Calculated properties

r²SCAN+rVV10 run on HfTi2GeO8 (Cm), In substitutional on Ti (5-fold site), 1/6 substitution finished: net spin magnetization integrated over the cell = 1 μB, highest spin moment of any atom = 0.810 μB